Calculated properties

When the reaction PH3(g) + H* → PH2* + H2(g) (exchange with a surface group; the two bonds swap partners) at a surface Si atom on H-covered Si(111) (1.15 nm² cell) is calculated with r²SCAN+rVV10 (remark: not checked against measurements), the surface reaction barrier from the adsorbed reactant, E_act is 2.06 eV, the transition-state energy relative to the separated reactants is 1.95 eV, the reverse barrier height with respect to the products in their adsorbed state is 2.28 eV and the max(Ej − Ei) over all states i and later states j of the reaction path, including the desorbed state is 2.06 eV.
We ran harmonic transition-state theory on r²SCAN+rVV10//rev-vdW-DF2 on CH3NH2(ads) → CH2NH2(ads) + H(ads) on the Mo(110) surface (remark: the same calculation in rev-vdW-DF2 missed its lab check on barriers) and found that its log₁₀ of the forward rate constant kf (s⁻¹) at 200 °C is 6.0, its log₁₀ of the forward rate constant kf (s⁻¹) at 300 °C is 7.1, its log₁₀ of the forward rate constant kf (s⁻¹) at 400 °C is 7.8, its 300 °C reverse rate constant per site at unit coverages, log10(k/s⁻¹) is 0.8 and its reactive sticking coefficient at 300 °C (log10) is 0.0.
When Ga on Sn's site in rutile SnO2 in P42/mnm (charge 0, spin 1/2, about C2v symmetry) is calculated with PBEsol on HSE06 geometries, the total spin population on the Ga atoms is -0.01 electrons, the total spin population on the O atoms is 1.03 electrons and the total spin population on the Sn atoms is -0.03 electrons.
We ran r²SCAN-D4//ωB97X-D3(BJ) on gaseous Ni(SiH2Cl)Cl (remark: a species has a lower, rearranged form) and found that its relative energy of the triplet state (singlet taken as zero) is 43.0 kJ/mol.
We ran ωB97M-V//ωB97X-D3(BJ) on loss of Cl⁺ from gas-phase HfF3Cl⁺ leaving neutral HfF3 (remark: not checked against measurements) and found that its E_diss at 0 K is 6.26 eV.
We ran rev-vdW-DF2 on TaHCl4* on Al-terminated Al3Ta(110) and found that its q_ads (Bader) is -2.06 e, its work function shift on adsorption at 1 adsorbate per 1.4 nm² is 0.96 eV and its highest harmonic wavenumber of the adsorbate is 1505 cm-1.
When the chlorine adatom on γ-phase TiAl(110) with Al as the outermost layer is calculated with detailed balance with unit sticking on optB88-vdW//rev-vdW-DF2 (remark: the same calculation in rev-vdW-DF2 missed its lab check on binding energies), the base-10 logarithm of the desorption rate constant in s⁻¹ at 200 °C is -24.0, the base-10 logarithm of the desorption rate constant in s⁻¹ at 300 °C is -17.4 and the base-10 logarithm of the desorption rate constant in s⁻¹ at 400 °C is -12.7.
When V_O near the a-HfO2/a-InGa3Zn2O8 interface (0.7 Å into the amorphous InGa3Zn2O8 from interface 1, total charge +2, reaction: H in the O vacancy + H on a nearby anion → the vacancy + H2) is calculated with HISS + transition-state theory with a kT/h prefactor (remark: one path at one site in one model; the H2 is bound to the site; the reactants have a lower arrangement; not checked against measurements), the log10(kf/s⁻¹) with zero-point energy correction at 125 °C is -2.1 and the log10(kf/s⁻¹) with zero-point energy correction at 400 °C is 4.2.
We ran r²SCAN on interstitial hydrogen near the interface between amorphous Al2O3 and the underlying amorphous InGaZn4O7 (2.1 Å into the amorphous InGaZn4O7 from interface 2, bonded to 1 O at charge +1, bonded to 1 O at charge -1, Fermi level at the VBM of amorphous InGaZn4O7, against H2 molecules) (remark: one site in one model; not checked against measurements) and found that its E_f (q = +1) is -1.64 eV.
When an O vacancy near the interface of HfO2/SiO2 on Si0.75Ge0.25(001) strained to Si (0.1 Å into the amorphous SiO2 from interface 1, the upper (001) face of Si0.75Ge0.25 against SiO2, at a site bonded to 2 Si) is calculated with HSE06 (remark: one site in one model; one charge is only metastable; this method missed its lab check; includes rebonding), the defect level above the Si0.75Ge0.25 VBM for a change of charge from -1 to 0 with atoms frozen in the initial-state geometry is 0.33 eV, the E_relax after vertical transition (-1 → 0) is 2.49 eV and the 1D configuration coordinate offset ΔQ, charge states 0/-1 is 10.0 amu^½ Å.
We ran rev-vdW-DF2 on the dissociation of adsorbed Si3H8 into adsorbed SiH3SiH2 and SiH3 on Ni/Si-terminated NiSi(010) (lattice parameters b < a < c) (remark: this method missed its lab check) and found that its Ea,app (from the gas-phase reactant) is -0.92 eV.
We ran r²SCAN on the bound vacancy–oxygen pair in V in Im-3m (O coordinated by 5 V, vacancy formation energy included, O from H2O releasing H2) (remark: not checked against measurements; run without spin, though r2SCAN would give the crystal moments) and found that its solution energy E_sol excluding zero-point energy is -0.08 eV and its heat of solution with zero-point correction is -0.29 eV.
When a body-centered cubic Mo0.75Ti0.25 random alloy midway through 1/2[1-11] slip on the (110) plane (local composition same as the bulk alloy (unsegregated)) is calculated with r²SCAN (remark: not checked against measurements), the generalized stacking fault energy is 1315 mJ/m².
When the reaction HfCl4 → HfCl3* + Cl* at a full inhibitor layer of bis(dimethylamino)dimethylsilane (bound by SiMe2(NMe2)2 + H* → SiC4H12N* + C2H7N; 1.7 per nm²) on a-HfO2 with a surface OH coverage of 6.7 per nm² (1.19 nm² surface unit cell, gas-phase pressure of 10 Pa) is calculated with transition-state theory on ωB97M-V//r²SCAN+rVV10 (remark: not checked against measurements; includes a rearrangement of the surface; one patch of a glass that a learned potential made; the product can fall back, so it assumes a further step that takes 1 s; with estimated vibrations), the log10(net TOF / s⁻¹) at 150 °C, without competing reactions is -11.7, the log10(net TOF / s⁻¹) at 250 °C, without competing reactions is -9.2 and the log10(net TOF / s⁻¹) at 350 °C, without competing reactions is -7.6.
When the gas-phase dissociative electron attachment e⁻ + Ru(allyl)Br(CO)2 → Ru(allyl)(CO)2⁻ + Br is calculated with B2GP-PLYP-D3(BJ)//ωB97X-D3(BJ) (remark: not checked against measurements), the minimum energy thermochemically required for the reaction at 0 K is 0.50 eV.
We ran r²SCAN on a Ga atom (bonded to 5 O; 3.22 Å from the defect) at an O vacancy holding one H (charge +1; as H on metal; the missing O was bonded to 3 Ga; nearest metals Ga at 1.7 Å, Ga at 2.0 Å, Ga at 2.7 Å, Zn at 3.2 Å and Zn at 3.2 Å) in amorphous Ga-Zn oxide (Ga:Zn = 1:1) (remark: not checked against measurements; a learned potential made the glass; without the cell's charged background, about 0.2 eV higher per unit of positive charge; with the core hole its sign may differ) and found that its initial-state contribution to the Ga 1s binding energy shift from the average over Ga atoms in the defect-free film is -0.12 eV and its initial-state chemical shift of the Ga 1s XPS binding energy from the same atom's defect-free value is -0.21 eV.
When a Pca2_1 Hf0.5Zr0.5O2 (001) slab in vacuum (6 cation layers) (polar axis c, Hf and Zr in alternate planes, 1×2 cell, with 2 × (OH⁻ added on the positive face and H⁺ added on the negative face), doped with 1 Sr for Hf and 1 O vacancy per 53 Å² cell, dopants in the outermost cation layer at the polarization's negative face) is calculated with one-shot HSE06 on r²SCAN+rVV10 orbitals and geometries (remark: the same calculation in r2SCAN+rVV10 missed its lab check; the doped film is only metastable with the dopants in the middle), the segregation energy from the film's middle (negative if favorable) is -1.391 eV per Sr.
When the 16 O atoms (those within 4 Å of the defect) at an O vacancy holding one H (charge -1; as H on metal; the missing O was bonded to 3 In and 1 Ga; nearest metals Ga at 1.4 Å, In at 2.0 Å, In at 2.5 Å, In at 3.6 Å and Ga at 3.9 Å) in amorphous phase of In-Ga-Zn-O with 3:1:1 cation stoichiometry is calculated with r²SCAN (remark: not checked against measurements; a learned potential made the glass; metals trap two of the electrons, and in HSE06 such forms are almost never as stable as charge +1; without the cell's charged background, about 0.2 eV higher per unit of positive charge), the mean initial-state O 1s core-level shift (CLS) in binding energy vs. the same atoms without the defect is -0.01 eV.
When the aqueous Si(OH)3-OSi(OH)3 + H3PO4 reaction (Si–O cleavage, SiO2 cluster model) (3 additional explicit H₂O, etchant at 1 mol L⁻¹, alternative pathway (associative) rather than the lowest found) is calculated with r²SCAN-D4/SMD//B3LYP-D4 (remark: this method missed its lab check), the ΔG‡(25 °C, largest rise from reactants or any earlier minimum) is 63.5 kJ/mol.
We ran RPBE on r²SCAN geometries on sodium interstitial in amorphous Cu50Ta50 (largest interstitial voids as initial sites, relaxed, arithmetic mean over sites) (remark: not checked against measurements; a learned potential made the glass; some hops end in hardly any well) and found that its solution energy at the easiest hop's saddle against bulk Na is 3.39 eV.
We ran transition-state theory on rev-vdW-DF2//r²SCAN+rVV10 (no better than guessing on published processes) on the initial uptake of (2,4-dimethylpentadienyl)(ethylcyclopentadienyl)ruthenium after the inhibitor bis(dimethylamino)dimethylsilane (100 Pa; a full layer wherever it stays) on bare Ru(0001) versus methylated amorphous SiO2 (a model of SiOCH), with 2.8 Si-CH3 and 1.4 OH per nm² (precursor at 10 Pa) (remark: this method missed its lab check on sticking probabilities; first steps on ideal surfaces, not a film's selectivity; one patch of a glass that a learned potential made; the slab may have a lower form; this approach missed its lab check on selectivity; uptake on Ru(0001) may be too high; uptake on SiOCH is rough) and found that its log10 of the uptake selectivity for Ru(0001) over SiOCH (ratio of rates) at 150 °C is 13.3, its log10 of the uptake selectivity for Ru(0001) over SiOCH (ratio of rates) at 250 °C is 9.8 and its log10 of the uptake selectivity for Ru(0001) over SiOCH (ratio of rates) at 350 °C is 8.0.
When one Cl2 molecule in amorphous silicon oxyfluoride (SiOF) whose F atomic fraction is 7% (represented by Si36F8O68) (static, min.-energy site, 1 cell, d(center–nearest atom) = 2.92 Å in pristine glass, min. contact d(Cl···O) = 3.16 Å) is calculated with r²SCAN+rVV10 (remark: the glass is a bond-switching model), the ω_harm of the guest (highest mode, fixed host) is 550 cm-1, the 2nd highest harmonic eigenfrequency of the guest with the glass immobilised is 120 cm-1, the rigid-host harmonic frequency ω of guest mode 3 (in descending order of frequency) is 90 cm-1, the ω_harm of the guest (4th highest mode, fixed host) is 80 cm-1, the ω_harm of the guest (5th highest mode, fixed host) is 50 cm-1 and the ω_harm of the guest (6th highest mode, fixed host) is 40 cm-1.
When an O atom (bonded to 1 In and 3 Zn; 3.55 Å from the defect) at an O vacancy (charge +2; the missing O was bonded to 4 Zn; nearest metals Zn at 1.9 Å, Zn at 2.0 Å, Zn at 2.1 Å, Zn at 2.5 Å and Zn at 2.9 Å) in amorphous InZnO_x (In/Zn = 1/5) is calculated with r²SCAN (remark: not checked against measurements; a learned potential made the glass; without the cell's charged background, about 0.2 eV higher per unit of positive charge; with the core hole its sign may differ), the initial-state contribution to the O 1s binding energy shift from the average over O atoms in the defect-free film is 0.28 eV and the initial-state chemical shift of the O 1s XPS binding energy from the same atom's defect-free value is -0.35 eV.
We ran ωB97X-D3(BJ) on gaseous In(iPr-fmd)2 (name: bis(N,N'-diisopropylformamidinato)indium) and found that its minimum In–N distance between central atom and ligand is 2.210 Å, its maximum centre-to-ligand In–N distance is 2.346 Å, its narrowest N–In–N angle is 59 degrees and its largest nitrogen–indium–nitrogen bond angle is 150 degrees.
We ran PW6B95-D3(BJ)//ωB97X-D3(BJ) on the gas-phase MoO2Br2···Si(OH)2(OSiH3)2 prereaction complex leading to MoO(OSi(OH)(OSiH3)2)(OH)Br2 (singlet; second reactant: a molecular model of a geminal silanol; surface modeled: silica) (remark: not checked against measurements) and found that its H − H(separated reactants) at 298 K is -44.9 kJ/mol.
We ran optB88-vdW//rev-vdW-DF2 on MoO2Cl2* on Si-terminated Mo3Si(110) (remark: the same calculation in rev-vdW-DF2 missed its lab check) and found that its adsorption energy E_ads (negative = bound) is -2.95 eV and its formation energy relative to Mo(s), HCl(g), H2O(g) and H2(g) is -3.80 eV.
When gaseous BCl3(NH3) (name: amminetrichloroboron) is calculated with CCSD(T)//ωB97X-D3(BJ) (remark: not checked against measurements; the ion is at best metastable), the anion VDE (anion is a weakly bound complex of fragments) is 1.98 eV.
When the reaction Ti(N(CH3)2)2(NH3)Cl* → Ti(N(CH3)2)2(NH2)Cl* + H* on N/Ti-terminated TiN(100) is calculated with rev-vdW-DF2, the r(N···H) of the scissile bond in the transition structure is 1.35 Å, the TS imaginary mode frequency with a frozen slab (absolute value) is 1408 cm-1, the Q_ads^TS (Bader, net) is -0.38 e and the zero-point vibrational energy correction to the forward reaction barrier is -0.10 eV.
When the reaction Ir(acac)(CO)2(g) → Ir(s) + CH3C(O)CHCCH2(g) + 1/2 CO2(g) + 3/2 CO(g) + 1/2 H2O(g) (acac: acetylacetonate) is calculated with RPBE//rev-vdW-DF2 (remark: this method missed its lab check, putting depositions too far uphill), the reaction energy from total electronic energies is 2.47 eV, the ΔrG at 200 °C, pi = 1 bar for every gas is 0.36 eV, the ΔrG at 300 °C, pi = 1 bar for every gas is -0.03 eV and the ΔrG at 400 °C, pi = 1 bar for every gas is -0.43 eV.
We ran ωB97X-D3(BJ) on the oxidative addition W(CO)5(g) + CH4(g) → WH(CH3)(CO)5(g) and found that its C–H distance in the product (broken bond) is 3.84 Å, its Mayer bond index for the cleaved C-H bond in the product is 0.00, its newly formed W–C bond distance in the product is 2.30 Å, its Mayer bond order of the product's new tungsten–carbon bond is 0.87, its newly formed W–H bond distance in the product is 1.74 Å and its Mayer bond order of the product's new tungsten–hydrogen bond is 0.69.
We ran r²SCAN on an In atom (bonded to 6 O; 3.20 Å from the defect) at interstitial H (charge -1; as H on metal; nearest metals Zn at 1.9 Å, In at 1.9 Å, In at 2.1 Å, In at 3.2 Å and In at 3.3 Å) in amorphous In-Ga-Zn oxide (In:Ga:Zn = 2:2:1) (remark: such values missed their lab check, which had only other elements; a learned potential made the glass; usually not the lowest form at this charge) and found that its ¹¹⁵In quadrupole coupling C_Q (eQV_zz/h) is -116 MHz and its EFG tensor asymmetry is 0.57.
When the reaction [C8H11O2Si]* + Mo(CO)6 → [C8H11O2Si]Mo(CO)5* + CO at a full inhibitor layer of trimethoxy(phenyl)silane (bound by SiPh(OMe)3 + H* → SiC8H11O2* + CH4O; 2.1 per nm²) on a-SiO2 with a surface OH coverage of 4.1 per nm² (1.45 nm² surface unit cell, gas-phase pressure of 10 Pa) is calculated with transition-state theory on r²SCAN+rVV10 (remark: not checked against measurements; one patch of a glass that a learned potential made; the slab has a lower form; with estimated vibrations), the log10(k_des/s⁻¹) of the gaseous product at 250 °C is 12.1 and the log10 of the fraction of impinging molecules that react at 250 °C is -10.4.